DFT results

Compound & System & Theory & Remark & Apparent activation barrier, referenced to the gas-phase reactant [eV] \\
\hline
dissociation of adsorbed HCHO into CH₂* and O* on Ru(0001) bearing 1.3 2,4-dimethylpentadienyl per nm² & 1.59 nm² cell, dmpd: 2,4-dimethylpentadienyl & r2SCAN+rVV10//rev-vdW-DF2 & the same calculation in rev-vdW-DF2 missed its lab check on clean surfaces' barriers; any barrier to entering the layer is left out & -0.55 \\
bond scission H₂O₂(a) → OOH(a) + H(a) on Mo(110) with an ethylbenzene adlayer of 1.7 molecules/nm² & 1.75 nm² cell, PhEt: ethylbenzene & optB88-vdW//rev-vdW-DF2 & the same calculation in rev-vdW-DF2 missed its lab check on clean surfaces' barriers; the search may have missed a lower arrangement of the layer; only an estimate, as no saddle converged; a reactant or product has no intact minimum & -0.69 \\